- Cr3Co5 (space group Cmmm, No. 65): r²SCAN closest Cr–Cr contact distance 2.47 Å, closest Co–Co contact distance 2.50 Å
- Rb3Np2ZrS6 (space group C2/m): HSE06 theoretical smallest direct gap 0.31 eV
- Sr2AcUS6 (space group P2_1/c, No. 14): r²SCAN+rVV10 theoretical electronic band gap 1.5 eV
- EuCuP (space group P6_3/mmc, No. 194): r²SCAN real relative permittivity (n² − k²) at 633 nm 14, imaginary part of the dielectric function at 633 nm 7.6
- Sr2Si2O5(OH)2·H2O (space group Fdd2): r²SCAN hole effective mass along the a axis 5.7 m_e, hole effective mass along c 7.9 m_e, effective mass of holes in the b direction 12 m_e
- CrO(PO4) (space group Pnma, No. 62): r²SCAN+U Pugh ratio (K/G) 1.21, longitudinal speed of sound 5.08 km/s, vt 3.19 km/s, Debye sound velocity vD 3.51 km/s, Debye temperature (ΘD) 457 K, minimum phonon thermal conductivity 1.2 W/(m K)
- La3Ni2Ge3 (space group Cmcm, No. 63): r²SCAN Bader volume averaged over La sites 23.0 Å^3, Bader volume averaged over Ni sites 18.0 Å^3, Bader volume averaged over Ge sites 25.4 Å^3
- Ca3LaMg2 (space group Pmc2_1, No. 26): r²SCAN average partial charge on calcium by Bader partitioning 1.11 e, average partial charge on lanthanum by Bader partitioning 0.16 e, average partial charge on magnesium by Bader partitioning -1.74 e
- Mg4Pd9Al24 (space group P-1, No. 2): r²SCAN volume per atom 17 Å³/atom
- Sr2InSn6 (space group Immm): r²SCAN density of states at the Fermi level 0.38 per eV per atom
- Cs3Hf2P5S18 (space group Cc): r²SCAN+rVV10 shifted to the HSE06 gap long-wavelength refractive index 2.17, ion-clamped dielectric constant 4.71, n(589 nm) 2.27, static electronic birefringence 0.110, birefringence at 589 nm 0.139, Abbe value 14
- Cr2Ti3Nb(PO4)6 (space group P1): r²SCAN+U dE_g/dP -18.9 meV/GPa, theoretical dE_g/d ln V 2.38 eV, theoretical logarithmic volume derivative of the minimum direct bandgap 2.44 eV, d(log moment)/d(log volume) 0.24, modulus of hydrostatic compression 126 GPa
- Fr2SnTeSe2 (space group C2/m, No. 12): r²SCAN+rVV10 occupied Te 5p band center relative to the valence band maximum -0.82 eV, number of 4p electrons per selenium atom in filled states 4.8, occupied Se 4p band center relative to the valence band maximum -1.59 eV
- CaBiFe2O6 (space group R3, No. 146): r²SCAN+U Fe-site μ_spin magnitude (incl. SOC) 3.89 μB, O-site μ_spin magnitude (incl. SOC) 0.12 μB, net spin magnetisation including spin-orbit coupling 0.98 μB per formula unit
- Ta2MnFeIr2Zn2 (space group P-4m2, No. 115): r²SCAN Js 0.15 T, electron spin polarisation at εF 20 %
- weberite-type Ag2MgCrF7 (space group Imma): r²SCAN+U effective electron mass in the c direction 0.61 m_e, electron effective mass me* along the b direction 0.64 m_e, conduction-band effective mass along a 0.66 m_e